Calculated properties

According to MS-PBEl, the (11-20) surface of GeSi6C (space group R3m) (9.2 Å film) has a work function of 4.95 eV. At the r2SCAN level, an atomically thin sheet of GeSbTe3 (space group R3m, no. 160) (1 layer) (remark: doubtful) shows a work function of 4.93 eV. According to r2SCAN, the (11-20) InZnF6 surface (space group R-3, no. 148) (7.9 Å film) has a work function of 10.24 eV. According to r2SCAN+SOC, the (11-20) GaTi2C MAX phase surface (space group P63/mmc, no. 194) (6.1 Å film) has a work function of 3.14 eV. According to r2SCAN+SOC, the (100) surface of CsCuF3 (space group I4/mcm) (6.5 Å film) has a work function of 5.58 eV. At the r2SCAN level, the (110) CoMo4Ta5 surface (space group P4/mmm, no. 123) (4.5 Å film) shows a work function of 4.58 eV. According to r2SCAN, the (001) Ag2ClF2 surface (space group Fddd, no. 70) (7.1 Å film) has a work function of 6.58 eV. At the r2SCAN level, the (110) Rh8Cr surface (space group I4/mmm, no. 139) (11.3 Å film) shows a work function of 4.86 eV. At the BEEF-vdW level, the (10-10) surface of D019 Ti3Sn (space group P63/mmc) (10.1 Å film) shows a work function of 4.43 eV. At the LDA level, a (100)-oriented slab of AlMo (about 8 Å thick) shows a work function of 4.36 eV. According to r2SCAN, the (100) MnSr2O3F surface (space group P4/nmm, no. 129) (5.7 Å film) (remark: not the ground state) has a work function of 2.61 eV. At the r2SCAN+D3(BJ)-ATM level, the (010) CuGe2P3 surface (space group Cc, no. 9) (5.7 Å film) (remark: doubtful) shows a work function of 5.19 eV. According to r2SCAN, the (100) SnPd2U2 surface (space group P4/mbm, no. 127) (3.7 Å film) has a work function of 3.63 eV. At the r2SCAN level, the (001) surface of Zr4TaN4 (space group I4/m) (6.9 Å film) shows a work function of 3.01 eV. According to r2SCAN, the (010) CoLaC surface (space group P21/c, no. 14) (9.4 Å film) has a work function of 2.51 eV. At the LDA level, the (100) surface of V5Cr4 (space group I4/mmm) (8.7 Å film) shows a work function of 3.87 eV. According to HSE06, the (100) ordered W0.25Mo0.75C surface (space group Pmn21, no. 31) (4.3 Å film) has a work function of 4.34 eV. At the r2SCAN+D3(BJ)-ATM level, the (10-11) AlB2 surface (space group P6/mmm, no. 191) (6.1 Å film) shows a work function of 4.56 eV. According to HSE06, the (110) Al8Cu surface (space group I4/mmm, no. 139) (11.9 Å film) has a work function of 4.48 eV. According to r2SCAN, the (001) surface of YNbSi (space group P4/nmm) (15.4 Å film) has a work function of 2.44 eV. At the PBEsol level, the (11-20) Sn2AuSb surface (space group R3m, no. 160) (4.1 Å film) shows a work function of 4.66 eV. According to r2SCAN+D3(BJ), the (0001) surface of RhZn2Ga (space group P63/mmc) (15.8 Å film) has a work function of 4.19 eV. At the r2SCAN+D3(BJ) level, the (010) W4TaTi3 surface (space group Cmm2, no. 35) (9.0 Å film) shows a work function of 4.76 eV. At the HSE06 level, the (11-20) Ti4SbN2S surface (space group P-6m2, no. 187) (7.9 Å film) shows a work function of 3.82 eV.